{"compound": "α-cristobalite SiO2(101) slab with single (Q3) silanols at a coverage of 4.9 nm⁻²", "system": "C atom (in C2H6OSSb; bonded to 2 H, O and C) of the adsorbed product of the step O-Sb(OEt)2* + H2S → O-Sb(OEt)(SH)* + EtOH (earlier: Sb(OEt)3 binds at O-H and loses OEt as EtOH), surface coverage 0.61 nm⁻²", "method": "PBEsol ΔSCF on r2SCAN+rVV10 geometries", "remark": "its lab check passed, but had no case like this; the product may have lower forms; less sure, as electrons probably drifted into a level that the hole pulls down", "core-level C 1s binding energy (from the vacuum level of the adsorbate-free surface, calibrated to one measured line) [eV]": 292.05}
{"compound": "amorphous InGaZnO4 with 6.9 OH groups/nm²", "system": "C atom (in C7H11NZr; bonded to 3 H and N; one of 2 alike) of the adsorbed product of the step O-H* + O-Zr(C5H5)(NMe2)2* → (O)2Zr(C5H5)(NMe2)* + HNMe2 (earlier: ZrCp(NMe2)3 binds at O-H and loses NMe2 as HNMe2), surface coverage 0.86 nm⁻²", "method": "PBEsol ΔSCF on r2SCAN+rVV10 geometries", "remark": "its lab check passed, but had no case like this; one small patch, and a learned potential made the glass; the surface is metastable, as it has a lower form; the product may have lower forms", "core-level C 1s binding energy (from the vacuum level of the adsorbate-free surface, calibrated to one measured line) [eV]": 290.68}
{"compound": "bare NiSi (010) substrate (Pnma axes, b < a, c)", "system": "C atom (bonded to H, 2 C and Co, and to Ni of the surface) of intact adsorbed CoCp2, surface coverage 0.89 nm⁻²", "method": "PBEsol ΔSCF on r2SCAN+rVV10 geometries", "remark": "its lab check passed, but had no case like this; the thin slab distorts; the surface is metastable, as it has a lower form; partly dissociated, with a bond stretched by over 18%; a bond of the surface opens", "core-level C 1s binding energy (from the Fermi level, calibrated to one measured line) [eV]": 284.75}
{"compound": "bare β-Si3N4 (0001) surface", "system": "C atom (bonded to 2 C and Co) of intact adsorbed dicobalt hexacarbonyl tert-butylacetylene, surface coverage 0.67 nm⁻²", "method": "HSE06 ΔSCF on r2SCAN+rVV10 geometries", "remark": "its lab check passed, but had no case like this; the surface is metastable, as it has a lower form; partly dissociated, with a bond stretched by over 18%; at best metastable, as a reacted form is lower; a bond of the surface opens", "core-level C 1s binding energy (from the vacuum level of the adsorbate-free surface, calibrated to one measured line) [eV]": 288.50}
{"compound": "1 ML H(fcc)/Ru(0001)", "system": "C atom (in a molecule with no bond to the surface; bonded to 3 H and C; one of 3 alike) of intact adsorbed AlEt3, surface coverage 0.99 nm⁻²", "method": "RPBE ΔSCF on r2SCAN+rVV10 geometries", "remark": "its lab check passed, but had no case like this", "core-level C 1s binding energy (from the Fermi level, calibrated to one measured line) [eV]": 283.83}
{"compound": "clean Rh(111)", "system": "C atom (in CH3; bonded to 3 H, and to 2 Rh of the surface) of the adsorbed product of the step OMe* → O* + CH3* (earlier: OMe is adsorbed alone), surface coverage 1.01 nm⁻²", "method": "r2SCAN ΔSCF on r2SCAN+rVV10 geometries", "remark": "the product may have lower forms", "core-level C 1s binding energy (from the Fermi level, calibrated to one measured line) [eV]": 283.45}
{"compound": "bare monoclinic ZrO2(-111)", "system": "C atom (bonded to 3 H and C; one of 4 alike) of intact adsorbed SiH2(NEt2)2, coverage 0.75 per nm²", "method": "HSE06 ΔSCF on r2SCAN+rVV10 geometries", "remark": "its lab check passed, but had no case like this", "core-level C 1s binding energy (from the vacuum level of the adsorbate-free surface, calibrated to one measured line) [eV]": 289.78}
{"compound": "bare α-Al2O3(0001)", "system": "C atom (bonded to 2 H, N and C; 3.3 Å above the adsorbate-free surface's top heavy atom; one of 2 alike) of intact adsorbed Ta(NtBu)(NEt2)3, coverage 0.73 per nm²", "method": "PBEsol ΔSCF on r2SCAN+rVV10 geometries", "remark": "its lab check passed, but had no case like this; partly dissociated, with a bond stretched by over 18%", "core-level C 1s binding energy (from the vacuum level of the adsorbate-free surface, calibrated to one measured line) [eV]": 290.77}
{"compound": "clean Co(0001)", "system": "C atom (in CH3; bonded to 3 H, and to 3 Co of the surface) of reacted SiMe3(NHSiMe3) (split into C5H16NSi2 (on Co) and CH3 (on Co)), surface coverage 0.68 nm⁻²", "method": "r2SCAN ΔSCF on r2SCAN+rVV10 geometries", "remark": "its lab check passed, but had no case like this; other products may be lower", "core-level C 1s binding energy (from the Fermi level, calibrated to one measured line) [eV]": 283.76}
{"compound": "hydroxyl-covered anatase TiO2(001) with a terminal OH density of 4.7 × 10¹⁴ cm⁻²", "system": "C atom (in C2H5O; bonded to 3 H and C) of the adsorbed product of the step OH* + EtOH → OEt* + H2O, surface coverage 0.78 nm⁻²", "method": "PBEsol ΔSCF on r2SCAN+rVV10 geometries", "remark": "the real surface's full reconstruction is left out; the product may have lower forms", "core-level C 1s binding energy (from the vacuum level of the adsorbate-free surface, calibrated to one measured line) [eV]": 290.04}
{"compound": "clean Cu(111)", "system": "C atom (bonded to 3 C and As) of intact adsorbed AsH2(tBu), surface coverage 1.14 nm⁻²", "method": "PBEsol ΔSCF on r2SCAN+rVV10 geometries", "remark": "its lab check passed, but had no case like this; the hole is probably overscreened in this small cell", "core-level C 1s binding energy (from the Fermi level, calibrated to one measured line) [eV]": 285.20}